Task: estimate the MACE-MPA-0 (machine-learned potential) result for YLuH4 in P4/mmm (1 + 1 superlattice).
Answer: atomic volume 11.2 A^3/atom

Q: What does B1WC give for Ge2As2Te5 in P-3m1 (biaxial ε∥ = -1.6%, (10-10) plane) (remark: doubtful)?
A: The calculated electronic band gap is 0.58 eV.

Task: estimate the r²SCAN result for Zn4Ag4Ge in I4/mmm.
Answer: density 8.832 g cm⁻³, mean distance to the closest neighbouring atom 2.757 angstrom, unit cell dimension a 8.496 angstrom, c 3.989 angstrom and mean distance between the zinc site and the 12 closest atoms 2.810 angstrom

Task: estimate the HISS result for vanadium(III) sulfide in R-3c (pressure: 6 GPa).
Answer: atomic volume 14.3 A^3/atom

Q: What does r²SCAN give for Al7P5Sb2 in R3m?
A: The direction-averaged hole mass mh (harmonic mean) is 0.285 m0.

Q: What does r²SCAN give for ordered SrTe0.25S0.75 in Pm-3m?
A: The direction-averaged hole mass mh (harmonic mean) is 0.468 m0, the maximum phonon frequency at Γ (simulation cell) is 192.9 cm⁻¹ and the mixing enthalpy with respect to Fm-3m SrS and Fm-3m SrTe is 87.66 meV per atom.

Task: estimate the PET-MAD-S 1.6 (machine-learned potential) result for Fr2PdPtH4 in Amm2.
Answer: atomic volume 24.3 A^3/atom

Q: What does BEEF-vdW give for CuIn2AsTe2 in I-4m2?
A: The formation energy from the elements is -0.25 eV per atom.

Task: estimate the r²SCAN result for delta-NbNi3 (+1.6% equibiaxial strain in (010), other strain components zero).
Answer: mean distance to the closest neighbouring atom 2.525 angstrom, minimum first-shell distance around Nb 2.537 angstrom and longest Nb–X distance (X = first-shell neighbor) 2.654 angstrom

Task: estimate the MACE-MPA-0 (machine-learned potential) result for Nb2CSb in P63/mmc (using the Hf2CSb cell parameters).
Answer: minimum optical phonon frequency ω_min at the Γ point (imaginary modes negative) 34.55 cm⁻¹

Task: estimate the PET-MAD-S 1.6 (machine-learned potential) result for MoRu3Cu2 in P4/mmm.
Answer: bulk modulus B0 213 GPa

Q: What does HSE give for PdIrGe in P63mc?
A: The formation energy from the elements is -0.41 eV per atom.

Q: What does sX-LDA give for Al3BN4 in P-43m?
A: The calculated direct gap Eg,dir is 4.376 eV.

Q: What does GGA-PBEsol give for ordered Zn0.5Hg0.5Se in P3m1?
A: The minimum optical phonon frequency ω_min at the Γ point (imaginary modes negative) is 19.14 cm⁻¹.

Task: estimate the rev-vdW-DF2 result for BaZnGaSi2 in I-4m2.
Answer: atomic volume 21.5 A^3/atom

Q: What does HSE give for SrCaMgPSb in Cmc21?
A: The bulk modulus B0 is 43 GPa.